Computed values

According to r²SCAN, TiPtAl (P6_3/mmc, no. 194) has a volume of 15 Å³/atom.